Simulation summary

formula, symmetry, case, functional, calculated band gap [eV], experiment
SrCd2Sb2, "P-3m1, #164", -, r2SCANh, 0.76, -
KLuW2O8, C2/c, -, PBE, 3.54, -
orthorhombic Ag8GeS6, -, structure from r2SCAN relaxation, HISS, 2.02, "band gap = 1.39 eV (single crystal, photocurrent quantum yield spectra)"
KBO2, "R-3c, #167", -, B3LYP, 6.01, -